DFT results

[GGA-PBEsol] monoclinic AgCNTe (Cm) (remark: doubtful: it relaxed to a cell whose proportions differ from the given one's by over 8%): maximum zone-centre phonon frequency ω_max of the modelled cell = 2155 cm-1